First-principles data

We ran r²SCAN on hafnium niobium carbide (HfNbC2) in R3m and found that its formation energy is -0.67 eV per atom.
When RbBaBi in P63/mmc is calculated with PBEsol, the elastic constant C44 is 15.65 GPa, the Poisson's ratio (Hill average) is 0.233, the longitudinal speed of sound in a polycrystal is 2.614 km/s, the transverse speed of sound in a polycrystal is 1.543 km/s and the elastic Debye temperature is 148.1 K.